Calculated properties

| crystal | symmetry | case | method | result |
|---|---|---|---|---|
| Mo3Si | Pm-3n, cubic | interstitial phosphorus (P(i)) diffusion, highest TS for 3D diffusion, P coordination: 5 Mo + 2 Si, off-lattice host Mo | r²SCAN | QTAIM atomic charge q(P) -1.18 e; V_Bader(P) 14.0 Å³ |
| zinc-blende InP | F-43m | P on In's site next to interstitial H, charge +1 | r²SCAN | Bader partial charge q on one phosphorus atom lying 0.9 Å from the defect center -0.09 e; Bader partial charge q on one phosphorus atom lying 2.3 Å from the defect center 0.05 e; In Bader charge averaged over 3 atoms located 2.8 Å from the center of the defect 0.82 e; P Bader charge averaged over 3 atoms located 3.8 Å from the center of the defect -0.58 e; P Bader charge averaged over 3 atoms located 4.5 Å from the center of the defect -0.81 e; In Bader charge averaged over 5 atoms located 4.7 Å from the center of the defect 0.82 e |